Simulation summary

* Pd4Se5S3 [R3]: TPSS (remark: doubtful: it includes the strain energy of another functional's geometry) energy of mixing from PdSe2 and PdS2 in the Pa-3 structure 18.43 meV/atom